formula  system  theory  remark  result
R-stacked bilayer WSe₂ halfway between the AbA BcB and AbA CaC stackings  under +1% biaxial strain, stacking listed bottom to top, anions in uppercase  r2SCAN+rVV10  not checked against measurements  ΔE relative to AbA BcB stacking 15.12 meV per unit cell; spacing of the atomic planes bounding the van der Waals gap 3.380 angstrom
bilayer of H-MoSTe (S-Mo-Te from the bottom) on WSe2 with its upper layer shifted 5/12 of the cell's long diagonal from AbA AbA stacking  sites lettered from the bottom, anions in capitals, strained to a common lattice, AbA BcB is at 1/3  r2SCAN+rVV10  not checked against measurements  ΔE relative to AbA BcB stacking 10.88 meV per unit cell; spacing of the atomic planes bounding the van der Waals gap 3.176 angstrom; dipole potential step (upper vacuum relative to lower vacuum) 1370.1 mV
parallel vdW bilayer with the lower WSe₂ layer on AbA sites and the upper MoSe₂ layer on CaC sites  stacking listed bottom to top, anions in uppercase, layers strained to a common in-plane lattice constant  rev-vdW-DF2  not checked against measurements; sensitive to the choice of valence shells  ΔE relative to AbA BcB stacking 1.17 meV per unit cell; spacing of the atomic planes bounding the van der Waals gap 3.174 angstrom
bilayer of WSSe (Se-W-S from the bottom) on WSe2 with its upper layer shifted 5/6 of the cell's long diagonal from AbA AbA stacking  sites lettered from the bottom, anions in capitals, strained to a common lattice, AbA BcB is at 1/3  r2SCAN+rVV10  not checked against measurements  ΔE relative to AbA BcB stacking 40.67 meV per unit cell; spacing of the atomic planes bounding the van der Waals gap 3.636 angstrom; dipole potential step (upper vacuum relative to lower vacuum) -692.3 mV
bilayer of WSSe (S-W-Se from the bottom) on MoSSe (S-Mo-Se from the bottom) in AbA CaC stacking  stacking listed bottom to top, anions in uppercase, layers strained to a common in-plane lattice constant  rev-vdW-DF2  not checked against measurements; sensitive to the choice of valence shells  ΔE relative to AbA BcB stacking 6.60 meV per unit cell; spacing of the atomic planes bounding the van der Waals gap 3.134 angstrom
bilayer of WSSe (Se-W-S from the bottom) on MoSe2 with its upper layer shifted 7/12 of the cell's long diagonal from AbA AbA stacking  sites lettered from the bottom, anions in capitals, strained to a common lattice, AbA BcB is at 1/3  r2SCAN+rVV10  not checked against measurements  ΔE relative to AbA BcB stacking 6.79 meV per unit cell; spacing of the atomic planes bounding the van der Waals gap 3.352 angstrom; dipole potential step (upper vacuum relative to lower vacuum) -646.1 mV
R-stacked bilayer MoSe₂ halfway between the AbA BcB and AbA CaC stackings  under -1% biaxial strain, stacking listed bottom to top, anions in uppercase  optB86b-vdW  not checked against measurements; sensitive to the choice of valence shells  ΔE relative to AbA BcB stacking 15.95 meV per unit cell; spacing of the atomic planes bounding the van der Waals gap 3.306 angstrom
H-WSTe on WSe₂ (bilayer, AbA CaC, S-W-Te bottom to top)  stacking listed bottom to top, anions in uppercase, layers strained to a common in-plane lattice constant  r2SCAN+rVV10  not checked against measurements  ΔE relative to AbA BcB stacking 6.03 meV per unit cell; spacing of the atomic planes bounding the van der Waals gap 3.175 angstrom; dipole potential step (upper vacuum relative to lower vacuum) 1470.0 mV; rigid-layer shear (C) mode frequency 13.6 cm-1; rigid-layer breathing mode frequency 25.2 cm-1; electron transfer from the bottom layer to the top layer 0.22 ×10¹² cm⁻²
bilayer of WSSe (S-W-Se from the bottom) on WSSe (Se-W-S from the bottom) midway between AbA BcB and AbA CaC stacking  sites labeled bottom to top, uppercase for anions and lowercase for cations  rev-vdW-DF2  not checked against measurements; sensitive to the choice of valence shells  ΔE relative to AbA BcB stacking 16.81 meV per unit cell; spacing of the atomic planes bounding the van der Waals gap 3.123 angstrom
parallel bilayer of MoS2 with its upper layer shifted 1/6 of the cell's long diagonal from AbA AbA stacking  sites lettered from the bottom, anions in capitals, AbA BcB is at 1/3  r2SCAN+rVV10  not checked against measurements  ΔE relative to AbA BcB stacking 43.19 meV per unit cell; spacing of the atomic planes bounding the van der Waals gap 3.458 angstrom; dipole potential step (upper vacuum relative to lower vacuum) -8.7 mV
a bilayer of MoSSe (Se-Mo-S from the bottom) on MoSe2 midway between AbA BcB and AbA CaC stacking  sites lettered from the bottom, anions in capitals, strained to a common lattice  rev-vdW-DF2  not checked against measurements; sensitive to the choice of valence shells  ΔE relative to AbA BcB stacking 15.76 meV per unit cell; spacing of the atomic planes bounding the van der Waals gap 3.302 angstrom
bilayer of H-MoSTe (S-Mo-Te from the bottom) on MoSe2 in AbA AbA stacking  stacking listed bottom to top, anions in uppercase, layers strained to a common in-plane lattice constant  rev-vdW-DF2  not checked against measurements; sensitive to the choice of valence shells  ΔE relative to AbA BcB stacking 88.43 meV per unit cell; spacing of the atomic planes bounding the van der Waals gap 3.676 angstrom